Computed values

When GeW3 [P4/mmm] (lattice parameters set to V3Ge values) is calculated with r²SCAN, the density of states N(E) averaged over approximately E_F ± 0.2 eV is 0.585 states/eV per atom, the average band velocity magnitude at E_F is 5.941 10⁵ m/s, the polarization-averaged intraband plasma energy is 7.225 eV, the Drude plasma frequency for light polarized in the basal plane is 7.332 eV, the ħω_p,c is 7.008 eV and the direction-averaged ρλ is 6.689 10⁻¹⁶ Ω m². When GaAlO2 [R-3m] (+2.4% uniaxial strain along [1-100]) is calculated with AM05, the density of states N(E) averaged over approximately E_F ± 0.2 eV is 0.030 states/eV per atom, the energy difference ΔE with respect to the unstrained lattice is 5.257 meV/atom and the uniaxial normal stress (compression negative) is 6.839 GPa. When Cu5SbY [P4/mmm] (lattice parameters set to YPd5Sb values) is calculated with optB88-vdW, the density of states N(E) averaged over approximately E_F ± 0.2 eV is 0.513 states/eV per atom. When MgLaYAl [F-43m] is calculated with LDA (VWN), the density of states N(E) averaged over approximately E_F ± 0.2 eV is 0.734 states/eV per atom and the average band velocity magnitude at E_F is 2.724 10⁵ m/s. We ran PBEsol on InV2 [I4/mmm] and found that its density of states N(E) averaged over approximately E_F ± 0.2 eV is 0.705 states/eV per atom and its average band velocity magnitude at E_F is 3.465 10⁵ m/s. When Au3Zn [Pm-3m] is calculated with PBEsol, the density of states N(E) averaged over approximately E_F ± 0.2 eV is 0.325 states/eV per atom, the modulus of rigidity (Hill average) is 21.74 GPa, the VRH Young's modulus is 62.38 GPa, the elastic tensor component C11 is 176.4 GPa, the elastic tensor component C12 is 150.7 GPa and the elastic tensor component C44 is 30.88 GPa. When AsTe2Y3 [P-3m1] (+1.5% biaxial strain in (0001), no Poisson relaxation) is calculated with LDA (VWN), the density of states N(E) averaged over approximately E_F ± 0.2 eV is 0.498 states/eV per atom. We ran WC on ordered ScTe0.5S0.5 [P63/mmc] (under biaxial strain of -3.6% in the (0001) plane) and found that its density of states N(E) averaged over approximately E_F ± 0.2 eV is 0.295 states/eV per atom. When NbNiSn [F-43m] (external pressure of 3 GPa) is calculated with HSE12s, the density of states N(E) averaged over approximately E_F ± 0.2 eV is 0.706 states/eV per atom and the average band velocity magnitude at E_F is 3.669 10⁵ m/s. We ran PBEsol on GeNi2Ru2Si [P4mm] and found that its density of states N(E) averaged over approximately E_F ± 0.2 eV is 1.143 states/eV per atom, its spin polarization P close to the Fermi level is -21.94 %, its elastic tensor component C11 is 239.1 GPa, its elastic tensor component C12 is 252.6 GPa, its elastic tensor component C13 is 188.5 GPa and its elastic tensor component C33 is 357.1 GPa. We ran HSE03 on CHf2N3Ti2 [P-3m1] and found that its density of states N(E) averaged over approximately E_F ± 0.2 eV is 0.244 states/eV per atom. When AgBa2FeO6 [Fm-3m] is calculated with WC (remark: not the ground state), the density of states N(E) averaged over approximately E_F ± 0.2 eV is 0.688 states/eV per atom, the spin polarization P close to the Fermi level is -52.46 % and the highest spin magnetic moment among all atomic sites is 2.440 μB. We ran LDA on AuCu4Pd [F-43m] and found that its density of states N(E) averaged over approximately E_F ± 0.2 eV is 0.428 states/eV per atom. We ran HSE06 on ScAgZnAl [F-43m] and found that its density of states N(E) averaged over approximately E_F ± 0.2 eV is 0.249 states/eV per atom and its average band velocity magnitude at E_F is 9.783 10⁵ m/s. When Te2Zr3 [I4/mmm] is calculated with r2SCAN+rVV10, the density of states N(E) averaged over approximately E_F ± 0.2 eV is 0.436 states/eV per atom. We ran r²SCAN on As2BaNiV [I-4m2] and found that its density of states N(E) averaged over approximately E_F ± 0.2 eV is 0.421 states/eV per atom, its spin polarization P close to the Fermi level is 42.28 % and its highest spin magnetic moment among all atomic sites is 1.565 μB.